Task: estimate the MACE-MPA-0 (machine-learned potential) result for Zn2GaMg [Pmma].
Answer: atomic volume 17.2 Å³ per atom

Task: estimate the r2SCAN meta-GGA result for Ga2BP2As [I-4m2].
Answer: atomic volume 17.9 Å³ per atom

Task: estimate the HSE06 hybrid DFT result for Zn4AtI7 [Cm].
Answer: computed bandgap energy 2.41 eV

Task: estimate the HSE06 hybrid DFT result for GeSi5 [P2/c] (biaxial ε∥ = +2%, (001) plane).
Answer: computed bandgap energy 0.76 eV

Task: estimate the PBEsol+SOC result for Ti4CoCu8Al3 [P4/mmm] (at a pressure of 16 GPa).
Answer: density of states N(E) averaged over approximately EF ± 0.4 eV 0.774 states/eV per atom, maximum site-projected spin moment 1.128 μ_B and maximum absolute site-resolved orbital moment m_orb 0.082 μ_B

Q: What does PBEsol+U give for TiVO3 [Pm-3m] (remark: not the ground state)?
A: The computed bandgap energy is 0.00 eV.

Task: estimate the HSE06 hybrid DFT result for NaBrF2 [R-3m] (at 5 GPa).
Answer: electron band mass 0.73 m₀

Q: What does HSE06 hybrid DFT give for AuCu2Al [P4/mmm] (remark: doubtful: it includes the strain energy of another functional's geometry)?
A: The E_f is -0.25 eV atom⁻¹.

Q: What does DFT (PBEsol) give for Heusler-type Mn3Si (remark: doubtful)?
A: The K0 is 225 GPa.

Q: What does SOGGA give for Cd4Cu2S5O [C2/m] (remark: doubtful: it includes the strain energy of another functional's geometry)?
A: The E_f is -0.30 eV atom⁻¹.

Task: estimate the r2SCAN meta-GGA result for CaMgGe [P-62m] (+1.6% uniaxial strain along [0001]) (remark: doubtful: the gap is so narrow that the bands may be crossed or inverted).
Answer: computed minimum direct band gap 0.046 eV

Q: What does PET-MAD-S 1.6 (machine-learned potential) give for Nb3Ru3Ga2 [R3m]?
A: The lowest zone-center optical phonon frequency (negative if imaginary) is 108.2 cm-1.